We ran transition-state theory on optB88-vdW//r2SCAN+rVV10 on the reaction MoCl5 → MoCl4(CH3)* + Cl* (in which the surface's Si-C bond parts, with what it took from the surface in brackets) on Si-CH3-terminated amorphous SiO2 (4.1 groups per nm²) (1.45 nm² cell, gas at 10 Pa) (remark: r2SCAN+rVV10 missed its lab check on sticking probabilities; may include the release of crowding strain; one patch of a glass that a learned potential made; the slab may have a lower form) and found that its log10(net TOF / s⁻¹) at 150 °C, without competing reactions is -20.0, its log10(net TOF / s⁻¹) at 250 °C, without competing reactions is -16.5, its log10(net TOF / s⁻¹) at 350 °C, without competing reactions is -14.0 and its log10(net TOF / s⁻¹) at 450 °C, without competing reactions is -12.3.

When the reaction Hf(NMe2)4 → HfC8H24N4(H)* (in which the surface's O-H bond parts, with what it took from the surface in brackets; Hf(NMe2)4 = tetrakis(dimethylamido)hafnium) at a full inhibitor layer of CF3COOH (bound by CF3COOH + OH* → C2O2F3* + H2O; 4.2 per nm²), less one molecule per cell, on amorphous HfO2 with 6.7 OH per 100 Å² of surface (1.19 nm² cell, gas at 10 Pa) is calculated with transition-state theory on rev-vdW-DF2//r2SCAN+rVV10 (remark: not checked against measurements; from a constrained structure, not a true saddle; one patch of a glass that a learned potential made; the product can fall back, so it assumes a further step that takes 1 s; with estimated vibrations), the log10(net TOF / s⁻¹) at 150 °C, without competing reactions is -11.1, the log10(net TOF / s⁻¹) at 250 °C, without competing reactions is -13.0 and the log10(net TOF / s⁻¹) at 350 °C, without competing reactions is -14.2.

When the reaction O-[C4H12NSi]* + MoO2Br2 → O-MoOBr2(O[C4H12NSi])* at a full inhibitor layer of bis(dimethylamino)dimethylsilane (bound by SiMe2(NMe2)2 + H* → SiC4H12N* + C2H7N; 1.8 per nm²) on amorphous Al2O3 with 7.2 OH per nm² (1.11 nm² cell, gas at 10 Pa) is calculated with transition-state theory on r2SCAN+rVV10 (remark: not checked against measurements; from a constrained structure, not a true saddle; one patch of a glass that a learned potential made; the product can fall back, so it assumes a further step that takes 1 s; the slab has a lower form; with estimated vibrations), the log10(net TOF / s⁻¹) at 250 °C, without competing reactions is -11.9, the log10(net TOF / s⁻¹) at 400 °C, without competing reactions is -9.4 and the log10(net TOF / s⁻¹) at 550 °C, without competing reactions is -8.8.

When the reaction [CH2O3S]H* + RuO4 → [CH2O3S]ORuO2(OH)* at a full inhibitor layer of methanesulfonic acid (bound by MeSO3H + NH2* → CH3SO3* + NH3; 3.4 per nm²), less one molecule per cell, on a-Si3N4 with 4.3 NH2/nm² and 4.3 NH/nm² (1.16 nm² cell, gas at 10 Pa) is calculated with transition-state theory on r2SCAN+rVV10 (remark: not checked against measurements; an unconfirmed saddle; its edge-sharing tetrahedra may be unusually reactive; one patch of a glass that a learned potential made; the slab has a lower form; with estimated vibrations), the log10(net TOF / s⁻¹) at 150 °C, without competing reactions is -7.4, the log10(net TOF / s⁻¹) at 250 °C, without competing reactions is -6.0 and the log10(net TOF / s⁻¹) at 350 °C, without competing reactions is -5.4.

When the reaction Mo(CO)6 → Mo(CO)5* + CO* at a full inhibitor layer of thiophene (bound by thiophene → C4H4S*; 2.7 per nm²) on bare W(110) slab (1.48 nm² cell, gas at 10 Pa) is calculated with transition-state theory on optB88-vdW//r2SCAN+rVV10 (remark: not checked against measurements; from a constrained structure, not a true saddle; other bonds change too; the top may be a constrained point on the way into the layer; with estimated vibrations), the log10(net TOF / s⁻¹) at 150 °C, without competing reactions is -4.5, the log10(net TOF / s⁻¹) at 250 °C, without competing reactions is -4.1 and the log10(net TOF / s⁻¹) at 350 °C, without competing reactions is -3.7.

When the reaction MoCp2H2 → MoH2(C5H5)* + C5H5* (MoCp2H2 = bis(cyclopentadienyl)dihydridomolybdenum) at a full inhibitor layer of aniline (bound by aniline → C6H6N* + ½ H2; 4.5 per nm²) on TiN(100) (clean surface) (1.78 nm² cell, gas at 10 Pa) is calculated with transition-state theory on rev-vdW-DF2//r2SCAN+rVV10 (remark: not checked against measurements; from a constrained structure, not a true saddle; its electronic state is in doubt; the final products' energy is unknown; the inhibitors move aside, over an unknown barrier; with estimated vibrations), the log10(net TOF / s⁻¹) at 150 °C, without competing reactions is -50.9, the log10(net TOF / s⁻¹) at 250 °C, without competing reactions is -41.3 and the log10(net TOF / s⁻¹) at 350 °C, without competing reactions is -34.8.

When the reaction SiMe2(nBu)(NMe2) → SiMe2(nBu)* + NMe2* (SiMe2(nBu)(NMe2) = butyl(dimethylamino)dimethylsilane) on bare Ru(0001) (1.01 nm² cell, gas at 10 Pa) is calculated with transition-state theory on rev-vdW-DF2//r2SCAN+rVV10 (remark: this method missed its lab check on sticking probabilities; a lower path may exist; crowded by its periodic images; the product can fall back, so it assumes a further step that takes 1 s; with estimated vibrations), the log10(net TOF / s⁻¹) at 150 °C, without competing reactions is 0.4, the log10(net TOF / s⁻¹) at 250 °C, without competing reactions is 0.3, the log10(net TOF / s⁻¹) at 350 °C, without competing reactions is -0.8 and the log10(net TOF / s⁻¹) at 450 °C, without competing reactions is -2.9.

When the reaction Ru(tmm)(CO)3 → Ru(tmm)(CO)2* + CO* (Ru(tmm)(CO)3 = tricarbonyl(trimethylenemethane)ruthenium) at a full inhibitor layer of hexanethiol (bound by HexSH → C6H13S* + ½ H2; 6.1 per nm²) on bare Cu(111) slab (1.48 nm² cell, gas at 10 Pa) is calculated with transition-state theory on r2SCAN+rVV10 (remark: not checked against measurements; a surface atom is drawn up, over an unknown barrier; from a constrained structure, not a true saddle; the final products' energy is unknown; with estimated vibrations), the log10(net TOF / s⁻¹) at 150 °C, without competing reactions is -99.5, the log10(net TOF / s⁻¹) at 250 °C, without competing reactions is -80.6 and the log10(net TOF / s⁻¹) at 350 °C, without competing reactions is -67.8.